Simulation summary

formula, symmetry, system, method, remark, specific surface energy [J m⁻²], lab value
sodium lithium zinc selenide NaLiZnSe2, C2/m, "(010) surface, slab thickness = 8.1 Å", DFT (r2SCAN), -, 0.5, -
NaTl2AlF6, Fm-3m, "(110) surface, 8.8 Å film", PET-MAD-S 1.6 (machine-learned potential), -, 0.4, -
intermetallic Ti4Ga5Sn, P4/m, "(110) surface, slab thickness = 4.5 Å", DFT (r2SCAN), -, 2.0, -
SrMg2Sn2, P4/nmm, "(100) surface, 4.7 Å film", hybrid DFT (HSE06), doubtful: it includes the strain energy of another functional's geometry, 0.6, -
Fe2GeSi, P4/mmm, "(110) surface, slab thickness = 5.9 Å", DFT-PBEsol, -, 1.7, -
intermetallic Sc3Rh4Cu, R-3m, "(10-10) surface, slab thickness = 6.4 Å", hybrid DFT (HSE06), doubtful: it includes the strain energy of another functional's geometry, 2.0, -
lithium calcium bromide Li2CaBr4, C2/m, "(110) surface, slab thickness = 16.2 Å", hybrid DFT (HSE06), -, 0.2, -
lanthanum rhodium phosphide LaRh2P2, I4/mmm, "(100) surface, slab thickness = 8.3 Å", PET-OMAD-S (machine-learned potential), -, 1.3, -
intermetallic ScAg3Zn2, P6_3/mmc, "(10-10) surface, slab thickness = 3.9 Å", r2SCAN+D3(BJ)-ATM, -, 1.3, -
zirconium tantalum tungsten carbide ZrTaW2C4, P2_1/m, "(010) surface, slab thickness = 7.8 Å", DFT (r2SCAN), -, 3.1, -
Ta, Im-3m, "(001) surface, 8.2 Å film", SCAN+rVV10, doubtful: it includes the strain energy of another functional's geometry, 2.8, "Ta (bcc, Im-3m): mean surface energy 2.9 J/m² (value for 0 K)"
intermetallic Fe4Rh5Zn, P4/mmm, "(110) surface, slab thickness = 6.3 Å", PET-OMat-S (machine-learned potential), -, 1.9, -